Computed values

α-Ga₂O₃ (R-3c) containing 1.3×10²¹ cm⁻³ substitutional Ti on Ga sites (3.12% site fraction), neutral-dopant supercell, cell held at the pristine r2SCAN lattice, point symmetry 1 at the site, spin-orbit coupling omitted / TASK on r2SCAN geometries (remark: not checked against measurements; another form is close in energy, and other methods may prefer it) / mean energy of the third-lowest minority-spin Ti d level in the conduction band (above the valence band edge): 7.97 eV / bottom of the third-lowest minority-spin Ti d level in the conduction band (above the valence band edge): 7.73 eV / top of the third-lowest minority-spin Ti d level in the conduction band (above the valence band edge): 8.17 eV / filling of the third-lowest minority-spin Ti d level in the conduction band: 0.0 % / share on Ti of the third-lowest minority-spin Ti d level in the conduction band: 41 %